DFT results

According to transition-state theory on rev-vdW-DF2//r2SCAN+rVV10, the reaction Ru(EtCp)(NC4H4) → C11H12NRu* + H* (by C-H scission, on the surface's metal atoms; Ru(EtCp)(NC4H4) = (ethylcyclopentadienyl)(pyrrolyl)ruthenium) at a full inhibitor layer of bis(dimethylamino)dimethylsilane (bound by SiMe2(NMe2)2 → SiC4H12N* + C2H6N*; 1.1 per nm²) on bare TiN(100) (1.78 nm² cell, gas at 10 Pa) (remark: not checked against measurements; an unconfirmed saddle; with estimated vibrations) has a log10 of the rate constant of the reverse reaction in s⁻¹ at 250 °C of 8.8 and a log10 of the reactive sticking probability at 250 °C of -16.9.

According to transition-state theory on r2SCAN+rVV10, the reaction MoO2Cl2 → MoOCl2* + O* at a full inhibitor layer of butanethiol (bound by BuSH → C4H9S* + ½ H2; 5.9 per nm²), less one molecule per cell, on clean (110) facet of Mo (at a gas pressure of 10 Pa, in a 1.54 nm² simulation cell) (remark: not checked against measurements; from a constrained structure, not a true saddle; the top may be a constrained point on the way into the layer; with estimated vibrations) has a log10 of the rate constant of the reverse reaction in s⁻¹ at 400 °C of -11.8 and a log10 of the reactive sticking probability at 400 °C of -0.2.

According to transition-state theory on r2SCAN+rVV10, the reaction Si-H* + MoOCl4 → Si-Cl* + MoHOCl3 on Si(100)-(2×1) with two H per dimer, one on each dimer atom (at a gas pressure of 10 Pa, in a 1.18 nm² simulation cell) (remark: this method missed its lab check on sticking probabilities) has a log10 of the rate constant of the reverse reaction in s⁻¹ at 250 °C of 5.9 and a log10 of the reactive sticking probability at 250 °C of -6.2.

According to transition-state theory on HSE06-D3(BJ)//r2SCAN+rVV10, the reaction O-H* + SiH(NMe2)3 → O-SiH(NMe2)2* + HNMe2 (SiH(NMe2)3 = tris(dimethylamino)silane) on model SiOCH: methylated a-SiO2, 2.8 Si-CH3 nm⁻², 1.4 OH nm⁻² (at a gas pressure of 10 Pa, in a 1.45 nm² simulation cell) (remark: r2SCAN+rVV10 missed its lab check on sticking probabilities; one patch of a glass that a learned potential made; the slab may have a lower form) has a log10 of the rate constant of the reverse reaction in s⁻¹ at 250 °C of 0.0.

At the transition-state theory on HSE06-D3(BJ)//r2SCAN+rVV10 level, the reaction O-H* + MoCl5 → O-MoCl4* + HCl at a full inhibitor layer of acetylacetone (enol) (bound by Hacac + OH* → C5H7O2* + H2O; 3.6 per nm²), less one molecule per cell, on amorphous Al2O3 surface bearing 7.2 OH groups per nm² (at a gas pressure of 10 Pa, in a 1.11 nm² simulation cell) (remark: not checked against measurements; a product has no bond to the surface, and might desorb; a surface atom is drawn up, over an unknown barrier; from a constrained structure, not a true saddle; one patch of a glass that a learned potential made; the slab has a lower form; the top may be a constrained point on the way into the layer; with estimated vibrations) shows a log10 of the rate constant of the reverse reaction in s⁻¹ at 400 °C of 0.5.

According to transition-state theory on rev-vdW-DF2//r2SCAN+rVV10, the reaction Ru(C5H5)(CO)2* + H2 → RuH(C5H5)(CO)2* + H* (with that H on an atom that held the fragment) on β-Si3N4(0001) with 6.0 OH and 6.0 NH per nm², carrying the product of O-H* + RuCpEt(CO)2 → O-Ru(C5H5)(CO)2* + C2H6 (at a gas pressure of 10 Pa, in a 1.50 nm² simulation cell) (remark: not checked against measurements; a product has no bond to the surface, and might desorb; other bonds change too; the slab has a lower form) has a log10 of the rate constant of the reverse reaction in s⁻¹ at 250 °C of -3.8.

According to transition-state theory on rev-vdW-DF2//r2SCAN+rVV10, the reaction Cu(dmap)2 → C10H23CuN2O2* + H* (by C-H scission; Cu(dmap)2 = bis(1-dimethylamino-2-propoxo)copper) on clean (0001) facet of Ru (at a gas pressure of 10 Pa, in a 1.57 nm² simulation cell) (remark: this method missed its lab check on sticking probabilities; other bonds change too) has a log10 of the rate constant of the reverse reaction in s⁻¹ at 250 °C of 2.7 and a log10 of the reactive sticking probability at 250 °C of 0.0.

At the transition-state theory on optB88-vdW//r2SCAN+rVV10 level, the reaction MoO2Cl2 → MoO2Cl* + Cl* at a full inhibitor layer of acetic acid (bound by AcOH → C2H3O2* + ½ H2; 6.7 per nm²), less one molecule per cell, on clean (111) facet of Cu (at a gas pressure of 10 Pa, in a 1.48 nm² simulation cell) (remark: not checked against measurements; from a constrained structure, not a true saddle; the inhibitors move aside, over an unknown barrier; the top is only an upper limit; the top may be a constrained point on the way into the layer; with estimated vibrations) shows a log10 of the rate constant of the reverse reaction in s⁻¹ at 400 °C of 7.4.

At the transition-state theory on r2SCAN+rVV10 level, the reaction Hf(NEtMe)4 → HfC12H32N4(H)* (in which the surface's O-H bond parts, with what it took from the surface in brackets; Hf(NEtMe)4 = tetrakis(ethylmethylamido)hafnium) at a full inhibitor layer of butylphosphonic acid (bound by BuPO3H2 + OH* → PC4H10O3* + H2O; 3.3 per nm²), less one molecule per cell, on amorphous HfO2 surface bearing 6.7 OH groups per nm² (at a gas pressure of 10 Pa, in a 1.19 nm² simulation cell) (remark: not checked against measurements; from a constrained structure, not a true saddle; one patch of a glass that a learned potential made; with estimated vibrations) shows a log10 of the rate constant of the reverse reaction in s⁻¹ at 250 °C of 6.8.

At the transition-state theory on HSE06-D3(BJ)//r2SCAN+rVV10 level, the reaction HfCl4 → HfCl3* + Cl* at a full inhibitor layer of aniline (bound by aniline + OH* → C6H6N* + H2O; 4.9 per nm²), less one molecule per cell, on hydroxylated (0001) face of hexagonal wurtzite ZnO with OH in bridging positions at 5.6 groups per nm² (at a gas pressure of 10 Pa, in a 1.44 nm² simulation cell) (remark: not checked against measurements; a product has no bond to the surface, and might desorb; a surface atom is drawn up, over an unknown barrier; from a constrained structure, not a true saddle; other bonds change too; the polar slab has an unscreened field; the top may be a constrained point on the way into the layer; with estimated vibrations) shows a log10 of the rate constant of the reverse reaction in s⁻¹ at 250 °C of -5.5.

At the transition-state theory on optB88-vdW//r2SCAN+rVV10 level, the reaction MoCl5 → MoCl4* + Cl* at a full inhibitor layer of butanal (bound by butanal → C4H7O* + ½ H2; 5.4 per nm²) on bare Pt(111) (1.67 nm² cell, gas at 10 Pa) (remark: not checked against measurements; a product has no bond to the surface, and might desorb; the inhibitors move aside, over an unknown barrier; the reference layer relaxed to a lower form; with estimated vibrations) shows a log10 of the rate constant of the reverse reaction in s⁻¹ at 400 °C of 4.7.

At the transition-state theory on r2SCAN+rVV10 level, the reaction Ru(EtCp)* + H2 → RuH* + EtCpH on amorphous WO3 with 4.1 OH per nm² (a model of tungsten's native oxide), carrying the product of O-H* + Ru(EtCp)(NC4H4) → O-Ru(EtCp)* + pyrrole (at a gas pressure of 10 Pa, in a 1.46 nm² simulation cell) (remark: not checked against measurements; a lower path may exist; one patch of a glass that a learned potential made; the reference surface relaxed to a lower form; with estimated vibrations) shows a log10 of the rate constant of the reverse reaction in s⁻¹ at 250 °C of 7.7.